{"compound": "amorphous phase of In-Ga-Zn-O with 1:4:1 cation stoichiometry", "system": "Zn atom (neighbours O at 1.88, 1.97, 2.01 and 2.09 Å; nearest metal Zn at 2.83 Å), quenched, defect-free, sample ID 4", "method": "LAK ΔSCF on r2SCAN geometries", "remark": "not checked against measurements; a learned potential made the glass", "XPS chemical shift ΔEb of the Zn 2p level relative to its mean in the defect-free film [eV]": -0.10}
{"compound": "wurtzite AlN", "space_group": "P6₃mc", "system": "N vacancy neighboring Zn incorporated on the Al sublattice, charge +2, atom: Zn with 3 N at 1.93 to 1.94 Å, part of the defect", "method": "PBEsol ΔSCF on r2SCAN geometries", "remark": "such values missed their lab check, which had only other elements", "Zn 2p binding energy minus that of zinc substituting for aluminum in charge state -1 [eV]": 2.19}
{"compound": "amorphous Ga-Zn-O with Ga:Zn = 1:1", "system": "Zn atom (with a share of the trapped electrons; neighbours O at 1.93, 2.10 and 2.25 Å; nearest metal Ga at 2.35 Å; 5.42 Å from the defect) at interstitial H (charge -1; as a hydroxyl; nearest metals Zn at 2.5 Å, Ga at 2.6 Å, Ga at 2.6 Å, Zn at 2.7 Å and Zn at 2.9 Å)", "method": "r2SCAN ΔSCF", "remark": "not checked against measurements; a learned potential made the glass; metals trap two of the electrons; without the cell's charged background, about 0.2 eV higher per unit of positive charge", "XPS chemical shift ΔEb of the Zn 2p level relative to its mean in the defect-free film [eV]": 0.03}
{"compound": "amorphous In-Ga-Zn oxide (In:Ga:Zn = 2:1:3)", "system": "Zn atom (neighbours O at 1.93, 1.93, 1.95 and 2.07 Å; nearest metal Zn at 2.71 Å; 2.78 Å from the defect) at interstitial H (charge +1; as a hydroxyl; nearest metals In at 2.7 Å, In at 2.8 Å, Zn at 2.8 Å, Zn at 2.8 Å and Ga at 3.1 Å)", "method": "LAK ΔSCF on r2SCAN geometries", "remark": "not checked against measurements; a learned potential made the glass; includes a lasting rearrangement of the glass; without the cell's charged background, about 0.2 eV higher per unit of positive charge", "XPS chemical shift ΔEb of the Zn 2p level relative to its mean in the defect-free film [eV]": 0.03}
{"compound": "amorphous phase of In-Ga-Zn-O with 2:1:2 cation stoichiometry", "system": "Zn atom (neighbours O at 1.89, 1.92, 2.01 and 2.05 Å; nearest metal In at 2.87 Å), quenched, defect-free, sample ID 6", "method": "LAK ΔSCF on r2SCAN geometries", "remark": "not checked against measurements; a learned potential made the glass", "XPS chemical shift ΔEb of the Zn 2p level relative to its mean in the defect-free film [eV]": -0.02}
{"compound": "amorphous In-Zn-O with In:Zn = 1:5", "system": "Zn atom (with a share of the trapped electrons; neighbours O at 1.93, 2.05 and 2.25 Å; nearest metal Zn at 2.44 Å; 1.53 Å from the defect) at an O vacancy (charge 0; the missing O was bonded to 1 In and 3 Zn; nearest metals Zn at 1.5 Å, Zn at 2.0 Å, Zn at 2.4 Å, In at 2.5 Å and Zn at 3.1 Å)", "method": "HSE06 ΔSCF on r2SCAN geometries", "remark": "not checked against measurements; a learned potential made the glass", "XPS chemical shift ΔEb of the Zn 2p level relative to its mean in the defect-free film [eV]": -0.11}
{"compound": "amorphous In-Ga-Zn oxide (In:Ga:Zn = 3:1:1)", "system": "Zn atom (neighbours O at 1.92, 1.96, 2.06, 2.23 and 2.23 Å; nearest metal Ga at 2.92 Å), defect-free, quenched sample 7", "method": "r2SCAN ΔSCF", "remark": "not checked against measurements; a learned potential made the glass", "XPS chemical shift ΔEb of the Zn 2p level relative to its mean in the defect-free film [eV]": 0.31}
{"compound": "amorphous In-Zn-O with In:Zn = 1:2", "system": "Zn atom (with a share of the trapped electrons; neighbours O at 1.95, 2.01 and 2.07 Å; nearest metal Zn at 2.53 Å; 1.65 Å from the defect) at an O vacancy (charge 0; the missing O was bonded to 1 In and 3 Zn; nearest metals Zn at 1.5 Å, Zn at 1.7 Å, Zn at 1.8 Å, In at 2.8 Å and In at 2.9 Å)", "method": "LAK ΔSCF on r2SCAN geometries", "remark": "not checked against measurements; a learned potential made the glass", "XPS chemical shift ΔEb of the Zn 2p level relative to its mean in the defect-free film [eV]": 0.07}
{"compound": "amorphous Ga-Zn oxide (Ga:Zn = 1:5)", "system": "Zn atom (with a share of the trapped electrons; neighbours O at 2.01, 2.07 and 2.16 Å; nearest metal Zn at 2.44 Å; 1.72 Å from the defect) at an O vacancy (charge 0; the missing O was bonded to 4 Zn; nearest metals Zn at 1.5 Å, Zn at 1.7 Å, Zn at 2.4 Å, Zn at 2.9 Å and Zn at 3.0 Å)", "method": "LAK ΔSCF on r2SCAN geometries", "remark": "not checked against measurements; a learned potential made the glass; includes a lasting rearrangement of the glass", "XPS chemical shift ΔEb of the Zn 2p level relative to its mean in the defect-free film [eV]": -0.40}
{"compound": "amorphous phase of In-Ga-Zn-O with 1:3:6 cation stoichiometry", "system": "Zn atom (neighbours O at 1.86, 1.89 and 1.93 Å; nearest metal Ga at 2.98 Å; 3.65 Å from the defect) at interstitial H (charge +1; as a hydroxyl; nearest metals Zn at 2.2 Å, Zn at 2.4 Å, Ga at 2.4 Å, In at 2.7 Å and Zn at 2.8 Å)", "method": "LAK ΔSCF on r2SCAN geometries", "remark": "not checked against measurements; a learned potential made the glass; without the cell's charged background, about 0.2 eV higher per unit of positive charge", "XPS chemical shift ΔEb of the Zn 2p level relative to its mean in the defect-free film [eV]": 0.63}
{"compound": "amorphous In-Zn-O with In:Zn = 1:1", "system": "Zn atom (with a share of the trapped electrons; neighbours O at 1.98, 2.02 and 2.10 Å; nearest metal In at 2.72 Å; 4.08 Å from the defect) at interstitial H (charge -1; as a hydroxyl; nearest metals Zn at 2.5 Å, Zn at 2.6 Å, Zn at 2.7 Å, In at 2.9 Å and Zn at 3.2 Å)", "method": "r2SCAN ΔSCF", "remark": "not checked against measurements; a learned potential made the glass; it may ionize in a larger cell; metals trap two of the electrons, and in HSE06 such forms are almost never as stable as charge +1; without the cell's charged background, about 0.2 eV higher per unit of positive charge", "XPS chemical shift ΔEb of the Zn 2p level relative to its mean in the defect-free film [eV]": -0.19}
{"compound": "amorphous In-Zn oxide (In:Zn = 1:3)", "system": "random atom, defect-free", "method": "LAK ΔSCF on r2SCAN geometries", "remark": "not checked against measurements; a learned potential made the glass", "mean Zn 2p core-level binding-energy shift over the 10 sites bonded to 4 O (relative to the Zn mean in the defect-free film) [eV]": -0.05, "mean Zn 2p core-level binding-energy shift over the 4 sites bonded to 5 O (relative to the Zn mean in the defect-free film) [eV]": 0.04}
{"compound": "amorphous Ga-Zn-O with Ga:Zn = 1:2", "system": "Zn atom (with a share of the trapped electrons; neighbours O at 1.91, 2.05 and 2.31 Å; nearest metal Zn at 2.34 Å; 4.9 Å from the defect) at interstitial H (charge -1; as a hydroxyl; nearest metals Zn at 2.4 Å, Zn at 2.4 Å, Zn at 2.4 Å, Zn at 2.7 Å and Ga at 2.9 Å)", "method": "LAK ΔSCF on r2SCAN geometries", "remark": "not checked against measurements; a learned potential made the glass; it may ionize in a larger cell; metals trap two of the electrons, and in HSE06 such forms are almost never as stable as charge +1; includes a lasting rearrangement of the glass; without the cell's charged background, about 0.2 eV higher per unit of positive charge", "XPS chemical shift ΔEb of the Zn 2p level relative to its mean in the defect-free film [eV]": -0.42}
{"compound": "InGaZnO₄ in the amorphous phase", "system": "Zn atom (neighbours O at 1.96, 2.08 and 2.12 Å; H at 1.62 Å; nearest metal Zn at 2.88 Å; 1.62 Å from the defect) at an O vacancy with one H 4.0 Å away (charge -1; as H on metal; the missing O was bonded to 1 In, 1 Ga and 1 Zn; the metals nearest to the vacant site are Ga at 1.4 Å, In at 1.7 Å, Zn at 2.2 Å, Zn at 3.3 Å and In at 3.5 Å)", "method": "r2SCAN ΔSCF", "remark": "not checked against measurements; a learned potential made the glass; metals trap two of the electrons, and in HSE06 such forms are almost never as stable as charge +1; without the cell's charged background, about 0.2 eV higher per unit of positive charge", "XPS chemical shift ΔEb of the Zn 2p level relative to its mean in the defect-free film [eV]": 0.04}
{"compound": "amorphous phase of In-Ga-Zn-O with 1:1:4 cation stoichiometry", "system": "Zn atom (neighbours O at 1.96, 1.98 and 1.99 Å; H at 1.64 Å; nearest metal Zn at 2.97 Å; 1.64 Å from the defect) at interstitial H (charge -1; as H on metal; nearest metals Zn at 1.6 Å, Zn at 1.7 Å, Ga at 3.0 Å, Ga at 3.1 Å and Zn at 3.6 Å)", "method": "r2SCAN ΔSCF", "remark": "not checked against measurements; a learned potential made the glass; usually not the lowest form at this charge; without the cell's charged background, about 0.2 eV higher per unit of positive charge", "XPS chemical shift ΔEb of the Zn 2p level relative to its mean in the defect-free film [eV]": -0.08}
{"compound": "amorphous phase of In-Ga-Zn-O with 5:1:6 cation stoichiometry", "system": "Zn atom (neighbours O at 1.97, 1.97, 1.98 and 2.01 Å; nearest metal Zn at 2.84 Å; 2.41 Å from the defect) at interstitial H (charge +1; as a hydroxyl; nearest metals Zn at 2.4 Å, In at 2.5 Å, In at 2.6 Å, In at 2.7 Å and In at 3.0 Å)", "method": "LAK ΔSCF on r2SCAN geometries", "remark": "not checked against measurements; a learned potential made the glass; the structure isn't a minimum in HSE06; without the cell's charged background, about 0.2 eV higher per unit of positive charge", "XPS chemical shift ΔEb of the Zn 2p level relative to its mean in the defect-free film [eV]": 0.27}